PbZnVO4(OH) (Pnma): theory against experiment

### Density
| source | value | notes |
|---|---|---|
| experiment | 6.2 g/cm³ | descloizite |
| r²SCAN | 6.21 g/cm³ | calculated |
| r²SCAN+U | 6.21 g/cm³ | calculated |